Simulation summary

Compound; Symmetry; Functional; Result
ZrSi₅N₈; R3̄m, #166; PBEsol; "hole eff. mass (directional harmonic avg.) 0.630 m_0; G_VRH 181.9 GPa; E_VRH 442.4 GPa; elastic tensor component C11 540.4 GPa; elastic tensor component C12 141.4 GPa"
PtNb₂S₄Se₂; P3m1, #156; GFN1-xTB (tight binding); volume 16 Å3/atom